Calculated properties

Compound, Symmetry, Functional, Result
ScRh2Sb, #139, DFT-r2SCAN, average Bader charge of Sc 1.55 e; average Bader charge of Rh -0.80 e; average Bader charge of Sb 0.05 e
NaPu4O12, #2, r2SCAN+U, average Bader charge of Na 0.89 e; average Bader charge of Pu 2.69 e; average Bader charge of O -0.97 e
La4FeGe, #2, DFT-r2SCAN, average Bader charge of La 0.79 e; average Bader charge of Fe -1.28 e; average Bader charge of Ge -1.87 e
LiEuBO3, #12, DFT-r2SCAN, average Bader charge of Li 0.91 e; average Bader charge of Eu 1.59 e; average Bader charge of B 2.36 e; average Bader charge of O -1.62 e
V2NiSi2, #12, DFT-r2SCAN, average Bader charge of V 1.01 e; average Bader charge of Ni -1.05 e; average Bader charge of Si -0.49 e
Ba2Ag5Ge3, #115, DFT-r2SCAN, average Bader charge of Ba 1.31 e; average Bader charge of Ag -0.31 e; average Bader charge of Ge -0.36 e
YbRh3C, Pm-3m, DFT-r2SCAN, average Bader charge of Yb 1.52 e; average Bader charge of Rh -0.24 e; average Bader charge of C -0.79 e
DyGa3, #194, DFT-r2SCAN, average Bader charge of Dy 1.42 e; average Bader charge of Ga -0.47 e
Zr2Rh5Ir, Pbam, DFT-r2SCAN, average Bader charge of Zr 1.77 e; average Bader charge of Rh -0.54 e; average Bader charge of Ir -0.82 e
LaPtF7, #14, DFT-r2SCAN, average Bader charge of La 2.44 e; average Bader charge of Pt 2.10 e; average Bader charge of F -0.65 e
UAuSi, #187, DFT-r2SCAN, average Bader charge of U 1.66 e; average Bader charge of Au -1.45 e; average Bader charge of Si -0.20 e
LaYAs2, R-3m, r2SCAN+rVV10, average Bader charge of La 1.66 e; average Bader charge of Y 1.83 e; average Bader charge of As -1.75 e
Mg3AsP, #11, r2SCAN+rVV10, average Bader charge of Mg 1.61 e; average Bader charge of As -2.46 e; average Bader charge of P -2.37 e
FrH2, #12, r2SCAN+rVV10, average Bader charge of Fr 0.77 e; average Bader charge of H -0.39 e
Rb2MgHg2Se4, #12, r2SCAN+rVV10, average Bader charge of Rb 0.80 e; average Bader charge of Mg 1.67 e; average Bader charge of Hg 0.32 e; average Bader charge of Se -0.98 e
C5H6F6O2, #1, r2SCAN+rVV10, average Bader charge of C 0.95 e; average Bader charge of H 0.27 e; average Bader charge of O -1.18 e; average Bader charge of F -0.67 e
YTiMnGe2, I-4m2, DFT-r2SCAN, average Bader charge of Y 1.69 e; average Bader charge of Ti 1.17 e; average Bader charge of Mn 0.11 e; average Bader charge of Ge -1.49 e
Cu4AuZn, #191, DFT-r2SCAN, average Bader charge of Cu 0.06 e; average Bader charge of Au -0.66 e; average Bader charge of Zn 0.41 e
KCuMnSe2S, #63, DFT-r2SCAN, average Bader charge of K 0.82 e; average Bader charge of Cu 0.50 e; average Bader charge of Mn 1.23 e; average Bader charge of Se -0.82 e; average Bader charge of S -0.90 e
Sc5MnRh6, #71, DFT-r2SCAN, average Bader charge of Sc 1.57 e; average Bader charge of Mn 0.67 e; average Bader charge of Rh -1.42 e
SrBiO3, #148, DFT-r2SCAN, average Bader charge of Sr 1.62 e; average Bader charge of Bi 2.16 e; average Bader charge of O -1.26 e
Li5NBr2, #71, DFT-r2SCAN, average Bader charge of Li 0.88 e; average Bader charge of N -2.48 e; average Bader charge of Br -0.95 e
Cs4Ag2BiSb, #38, r2SCAN+rVV10, average Bader charge of Cs 0.69 e; average Bader charge of Ag -0.34 e; average Bader charge of Bi -1.01 e; average Bader charge of Sb -1.05 e
ScTi5, #15, DFT-r2SCAN, average Bader charge of Sc 1.01 e; average Bader charge of Ti -0.20 e